Computed values

rev-vdW-DF2 gives SbB2NAs2 (space group Imm2) (P = 3 GPa) a N(E) within ~0.2 eV of EF of 0.250 states/eV per atom.

HSEsol+SOC gives HfZr3Pb2As2 (space group P3m1) a calculated energy gap of 0.00 eV.

DFT (PBEsol) predicts that NbWNi2Rh2 (space group Imm2) (remark: without LO-TO splitting) has a highest Γ-point phonon frequency of 404 1/cm.

hybrid DFT (HSE06) predicts that SrSnO3 (space group Imma) (+3.6% [010] uniaxial strain) (remark: doubtful) has a hole effective mass mh* harmonically averaged over directions of 1.636 m₀.

HISS gives Ru4CoAu4 (space group I4/mmm) (-3.6% (100) biaxial strain, out-of-plane dimension fixed) a magnetization M of 1.12 Bohr magnetons per atom.

optB86b-vdW gives K2InBiBr6 (space group R3) (remark: doubtful: it includes the strain energy of another functional's geometry) a ΔEf of -1.39 eV per atom.

MACE-MPA-0 (machine-learned potential) gives Li3NbO8 (space group I-42m) a ΔEf of -1.50 eV per atom.

DFT (PBEsol) predicts that HfFeCo4 (space group F-43m) has a ΔEf of -0.20 eV per atom.